Calculated properties

F-doped silicon oxide (SiOF) with 7 at.% F (amorphous Si₃₆F₈O₆₈ model), reaction Si-F + NH3 → Si-NH2 + HF of one molecule with one Si-F bond, at one 1.58 Å bond picked for a low product, with the attacked Si bonded to 1 F and 3 O, and the leaving F to 1 Si, in the product; r2SCAN+rVV10 (remark: the glass is a bond-switching model); Si(attacked)–N(molecule) distance: 1.68 Å